crystal & system & theory & remark & E$_{vac}$ − E$_{CBM}$(bulk) averaged over both faces [eV] \\
\hline
a free-standing (100) film of 6 cation layers cut from antipolar orthorhombic (Pbca) Hf0.5Zr0.5O2 & indexed on a 10.0 × 5.2 × 5.1 Å cell, Hf and Zr in alternate planes, with 1 × (O replaced by 2 Cl) on each face per 27 Å² cell & one-shot HSE06 on r2SCAN+rVV10 orbitals and geometries & not checked against measurements; the k-mesh can miss a band edge & 4.04 \\